With r²SCAN, we obtain for an O atom (bonded to 3 In; 3.18 Å from the defect) at interstitial H (charge -1; as a hydroxyl; nearest metals In at 2.6 Å, In at 2.6 Å, Ga at 2.7 Å, Ga at 2.8 Å and In at 2.8 Å) in low-density a-InGaZnO₄ model with ρ = 5.24 g·cm⁻³ (remark: such values missed their lab check; a learned potential made the glass; metals trap two of the electrons, and in HSE06 such forms are almost never as stable as charge +1) a NQCC C_Q for ¹⁷O of 5.20 MHz and an asymmetry parameter η of the electric field gradient tensor of 0.44.